Within optB88-vdW//rev-vdW-DF2, the reaction Ru(EtCp)(dmpd)* → Ru(EtCp)* + dmpd* on Ru(0001) precovered with 7.5 CO per nm² (1.59 nm² cell, dmpd: 2,4-dimethylpentadienyl) (remark: the same calculation in rev-vdW-DF2 missed its lab check on clean surfaces' barriers; the barrier may be too high, as the path starts above the reactants' lowest state; DFT didn't follow the whole path; the clean surface's value is doubtful) is found to have a transition-state energy relative to that on the clean surface, both referenced to the gas phase of 0.81 eV.

Within rev-vdW-DF2, the reaction H2* → 2 H* on Al-terminated Al3Ti(110) precovered with 21.4 H per nm² (1.4 nm² cell) (remark: this method missed its lab check on clean surfaces' barriers; the surface itself rearranges; the barrier may be too high, as the path starts above the reactants' lowest state; the layer rearranges into a higher form than its reference, and a lower one may exist; DFT didn't follow the whole path) is found to have a reverse reaction barrier with respect to separately adsorbed products of 1.19 eV.

Within r²SCAN, the vacancy–H complex (V$_\text{Si}$–H$_\text{i}$) in quartz (SiO$_{2}$) [P3$_{2}$21, trigonal] (magnetic moment 1 μB in charge state 0 and 0 μB in charge state -1, metastable configuration in charge states 0 and -1) (remark: from an extrapolated curve; such barriers missed their lab check, and real ones can be far lower) is found to have a ΔE$_{b}$ for hole capture, q = -1 (classical, from potential energy curves along the configuration coordinate) of 0.26 eV.

Within r2SCAN with HSE06 band edges, the Si interstitial in cubic ZnS (remark: a lower state may be missing; the guest may have taken a host atom's site; the host's gap may be too narrow) is found to have a (0/+2) thermodynamic transition level above the valence band edge of 1.81 eV and a (0/+2) thermodynamic transition level below the conduction band edge of 1.56 eV.